First-principles data

Q: What does PBEsol give for a H-for-As substitution (HAs) in ZB InAs (relaxed off-site H, interstitial–vacancy-like configuration, defect charge +2) (remark: the host's gap nearly or wholly closes in this functional)?
A: The stretching force constant between H and In (the 2 nearest In among the neighbors of H and of its starting site) is 0.7 eV/Å² and the stretching force constant between H and In (the 3rd to 4th nearest In among the neighbors of H and of its starting site) is -0.2 eV/Å².